Sc5InN6 (C2/m) by PET-MAD-S 1.6 (machine-learned potential) => min. optical phonon freq. at Γ (imag. as negative) 161.4 cm^-1
KCdSb (P4/nmm), uniaxially strained by +1.5% along [110], zero transverse strain by AM05 (remark: doubtful) => min. optical phonon freq. at Γ (imag. as negative) 37.31 cm^-1
BaZrO2Se (P4/mmm), at 5 GPa by DFT (r2SCAN) => min. optical phonon freq. at Γ (imag. as negative) -121.5 cm^-1
tetrataenite (NiFe), pressurized to 9 GPa by DFT (PBEsol) => min. optical phonon freq. at Γ (imag. as negative) 225.9 cm^-1
In2CH2 (I-4m2), on the lattice of Y2CH2 by PET-OMAD-S (machine-learned potential) => min. optical phonon freq. at Γ (imag. as negative) -734.7 cm^-1
PbO, sheet by SevenNet-0+D3(BJ) (machine-learned potential) => min. optical phonon freq. at Γ (imag. as negative) 40.27 cm^-1
Pd3Al (Pm-3m) by vdW-DF => min. optical phonon freq. at Γ (imag. as negative) 111.5 cm^-1
Al2AsSb (P-4m2), +3% biaxial strain in the (001) plane by SevenNet-l3i5 (machine-learned potential) => min. optical phonon freq. at Γ (imag. as negative) 82.49 cm^-1
silica (SiO2) (Imma) by DFT (r2SCAN) => min. optical phonon freq. at Γ (imag. as negative) -66.30 cm^-1
SbGa2AlP4 (P-4m2) by GFN1-xTB (tight binding) => min. optical phonon freq. at Γ (imag. as negative) -57.77 cm^-1
L12 MgAg3 (Pm-3m), (001) in-plane biaxial strain of +1% by DFT (PBEsol) => min. optical phonon freq. at Γ (imag. as negative) 103.2 cm^-1
TiVSi2 (Pmm2) by MACE-MPA-0 (machine-learned potential) => min. optical phonon freq. at Γ (imag. as negative) 82.21 cm^-1
HfSi5Ge6 (P3m1) by PET-MAD-S 1.6 (machine-learned potential) => min. optical phonon freq. at Γ (imag. as negative) 10.86 cm^-1
hexagonal close-packed iridium, (0001) in-plane biaxial strain of +2% by PET-MAD-S 1.6 (machine-learned potential) => min. optical phonon freq. at Γ (imag. as negative) 107.5 cm^-1
TlInN2 (Cm) by PET-OMAD-S (machine-learned potential) => min. optical phonon freq. at Γ (imag. as negative) 51.37 cm^-1
B2 PdAl (Pm-3m), +1% biaxial strain in the (110) plane by MACE-MPA-0 (machine-learned potential) => min. optical phonon freq. at Γ (imag. as negative) 188.7 cm^-1